Computed values

molybdenum silicide (MoSi$_2$) (No. 139), random distribution of interstitial oxygen, 5.8 defects per 100 lattice sites, static lattice, directionally averaged by PBEsol + Kubo-Greenwood (remark: not checked against measurements; the extrapolation to zero broadening is over 20% unsure; the cells have too few levels near the Fermi level for a sure extrapolation; the true value may be far higher, owing to localization; the host has few or slow carriers, so it may be off severalfold) -> residual electrical resistivity 431 μΩ·cm, concentration-normalised residual resistivity of the defects 74 μΩ cm per % of sites
amorphous-phase Ta$_{54}$Si$_{36}$C$_{10}$, melt-quenched, static structure by PBEsol + Kubo-Greenwood (remark: the same calculation in r2SCAN missed its lab check on glasses; a learned potential made the glass) -> residual electrical resistivity 177 μΩ·cm
Ta (No. 229), P randomly substituted for Ta, 3.0 defects per 100 lattice sites, static lattice, directionally averaged by r2SCAN + Kubo-Greenwood on PBEsol geometries (remark: not checked against measurements) -> residual electrical resistivity 20.2 μΩ·cm, concentration-normalised residual resistivity of the defects 6.7 μΩ cm per % of sites
tantalum silicide (Ta$_2$Si) (No. 140), atomic site-swapping disorder, long-range order parameter S = 0.74, with 1 fully ordered and 0 fully disordered, static lattice, directionally averaged by PBEsol + Kubo-Greenwood (remark: not checked against measurements; spin-orbit coupling, which is left out, would probably raise it) -> residual electrical resistivity 151 μΩ·cm
amorphous-phase Ru$_{80}$B$_{20}$, melt-quenched, static structure by r2SCAN + Kubo-Greenwood on PBEsol geometries (remark: this method missed its lab check on glasses; a learned potential made the glass) -> residual electrical resistivity 103 μΩ·cm
Al$_3$Nb intermetallic (No. 139), atomic site-swapping disorder, D0_22 structure, long-range order parameter S = 0.89 (1 = ordered, 0 = random), static lattice, orientationally averaged by PBEsol + Kubo-Greenwood (remark: not checked against measurements; the true value may be far higher, owing to localization; may be somewhat high, as the method gives the perfect crystal a resistivity too; the host has few or slow carriers, so it may be off severalfold) -> residual electrical resistivity 348 μΩ·cm
platinum silicide (PtSi) (No. 62), Pt randomly substituted for Si, 6.0 defects per 100 lattice sites, i.e. 12% of the Si sublattice, static lattice, directionally averaged by PBEsol + Kubo-Greenwood (remark: not checked against measurements; the perfect host distorts too; part may come from the host's own distortion; a cell changed shape, which a film might not allow) -> residual electrical resistivity 113 μΩ·cm, concentration-normalised residual resistivity of the defects 19 μΩ cm per % of sites
ZrAl intermetallic (No. 63), random vacancies on the Zr sublattice, 6.2 defects per 100 lattice sites, i.e. 12% of the Zr sublattice, static lattice, directionally averaged by LDA + Kubo-Greenwood on PBEsol geometries (remark: not checked against measurements; many defects may have changed form on relaxing) -> residual electrical resistivity 156 μΩ·cm, concentration-normalised residual resistivity of the defects 25 μΩ cm per % of sites